First-principles data

| Crystal | Space group | System | Functional | Harmonic average of the effective mass of holes over crystal directions [m₀] | E_strain [meV/atom] | Mean in-plane stress σ∥ (positive = tensile) [GPa] |
|---|---|---|---|---|---|---|
| ordered Mg0.2Zn0.8S | R3m | -1.5% isotropic strain within the (0001) plane | PBEsol | 0.468 | 4.417 | -2.261 |
| In3GaTe2Se2 | P3m1 | -0.5% biaxial strain in the (0001) plane | PBE+D3(BJ) | 0.105 | 0.409 | -0.384 |